When an Ir-on-Si substitution in beta-silicon nitride [P6_3/m] (M_tot = 1 μ_B at q = -2, M_tot = 0 μ_B at q = -3, metastable state at q = -2) is calculated with HISS (remark: the spin is unsure; one vibration describes it poorly; such values missed their lab check), the S_HR in charge state -2, from the geometry of charge state -3 is 51, the 1D effective phonon energy ħΩ, charge -2, -2/-3 CCD is 28 meV, the S_HR in charge state -3, from the geometry of charge state -2 is 18, the 1D effective phonon energy ħΩ, charge -3, -2/-3 CCD is 49 meV, the emission linewidth at 0 K for electron capture by the -2 charge state is 0.41 eV and the emission linewidth at 0 K for hole capture by the -3 charge state is 0.50 eV.

When the gas-phase reaction Si(NEtMe)4 + NH3 → Si(NH2)(NEtMe)3 + HNEtMe is calculated with transition-state theory on PBE0-D3(BJ) (remark: not checked against measurements; the barrier from the reactants' complex may be much higher), the base-10 logarithm of the per-molecule reaction rate in s⁻¹ at 200 °C and p(co-reactant) = 100 Pa is -16.7, the base-10 logarithm of the per-molecule reaction rate in s⁻¹ at 300 °C and p(co-reactant) = 100 Pa is -13.5 and the base-10 logarithm of the per-molecule reaction rate in s⁻¹ at 400 °C and p(co-reactant) = 100 Pa is -11.3.

We ran HSE06-D3(BJ)//r²SCAN+rVV10 on MoOCl4 adsorbed on a full inhibitor layer of acetylacetone (enol) (bound by Hacac + OH* → C5H7O2* + H2O; 3.6 per nm²), less one molecule per cell, on amorphous Al2O3 with 7.2×10¹⁴ OH/cm² (A = 1.11 nm² per cell) (remark: not checked against measurements; a better pose may have been missed; its electronic state is in doubt; one patch of a glass that a learned potential made; the slab has a lower form) and found that its adsorption energy for molecular (undissociated) adsorption, negative if favourable is -0.71 eV.

We ran ωB97M-V//ωB97X-D3(BJ) on the gas-phase dissociation CoCl2(SMe2)⁺ → CoCl(SMe2)⁺ + Cl (remark: not checked against measurements; a ground state's spin is unsure) and found that its energy of dissociation at 0 K is 1.84 eV.

When *SiH2F2 → *SiHF2 + *H on the Ni/Si-terminated NiSi(111) facet is calculated with harmonic transition-state theory on r²SCAN+rVV10//rev-vdW-DF2 (remark: the same calculation in rev-vdW-DF2 missed its lab check on barriers), the log10(k_1/s⁻¹), forward step, T = 200 °C is 10.1, the log10(k_1/s⁻¹), forward step, T = 300 °C is 10.3, the log10(k_1/s⁻¹), forward step, T = 400 °C is 10.5, the log10 of the reverse rate constant in s⁻¹ at 300 °C, per site at unit coverages is -0.6 and the common logarithm of the reaction probability per molecule striking the surface from the gas at 300 °C is -2.4.

When the aqueous-phase reaction between HF and Sn(OH)3(OGa(OH)2(H2O)) producing GaF(OH)2(H2O) and Sn(OH)4 (in pure water, 1 M undissociated molecules, continuum solvation only) is calculated with DLPNO-CCSD(T)/CBS//B3LYP-D4 plus ωB97M-V/SMD solvation (remark: checked against only a few measurements; the continuum hydrates HF too weakly), the ΔG of reaction (25 °C) is -38.8 kJ mol⁻¹.

We ran DD-PBE0 on an O vacancy in amorphous In-Ga oxide (In:Ga = 1:2) (Fermi level at the conduction band minimum, against ½O2) (remark: a learned potential made the glass; not checked against measurements; some of its traps are shallow in r2SCAN, and may ionise in a larger cell) and found that its std. dev. of formation energy over sites, q = 0 is 0.40 eV.

When gaseous CI2 (name: diiodomethylene) is calculated with PBE0-D3(BJ)//ωB97X-D3(BJ) (remark: not checked against measurements), the electron affinity at the fixed neutral geometry is 1.99 eV, the adiabatic electron affinity (EA_a) is 2.31 eV and the anion VDE is 2.49 eV.

We ran r2SCAN on a Ga atom (bonded to 4 O; 3.57 Å from the defect) at an O vacancy (charge +2; the missing O was bonded to 2 Ga and 1 Zn; nearest metals Zn at 1.6 Å, Ga at 2.4 Å, Ga at 2.7 Å, Zn at 3.5 Å and Ga at 3.5 Å) in In-Ga-Zn oxide (amorphous, 2:3:1 metal atomic ratio) (remark: not checked against measurements; a learned potential made the glass; without the cell's charged background, about 0.2 eV higher per unit of positive charge; with the core hole its sign may differ) and found that its initial-state Ga 1s core-level shift (CLS) from the mean Ga binding energy in the defect-free film is -0.12 eV and its defect-induced initial-state shift in the Ga 1s binding energy of the same atom is 0.00 eV.

When a vacant O site near the boundary between HfO2/SiO2 and a Si0.75Ge0.25(001) layer constrained to the in-plane Si lattice constant (1.2 Å into the amorphous SiO2 from interface 1, the upper (001) face of Si0.75Ge0.25 against SiO2, total charge +1, reaction: among the atoms of Si-H-Si, a step that breaks Si-H and forms O-H) is calculated with r2SCAN (remark: one path at one site in one model; a more direct path may be much lower; not checked against measurements), the E_a (forward) is 2.73 eV.

When the gas-phase reaction Hf(MeCp)2(CH3)2 + Si(NH2)4 → Hf(NHSi(NH2)3)(MeCp)2(CH3) + CH4 (second reactant: a molecular model of an amino group; surface modeled: silicon nitride) is calculated with ωB97M-V//ωB97X-D3(BJ) (remark: not checked against measurements), the activation enthalpy at 298 K relative to the separated reactants on the singlet surface is 63.2 kJ mol⁻¹.

When the gas-phase DEA reaction CH3F + e⁻ → CH2F⁻ + H is calculated with CCSD(T)//ωB97X-D3(BJ) (remark: not checked against measurements), the thermochemical onset at 0 K is 4.10 eV.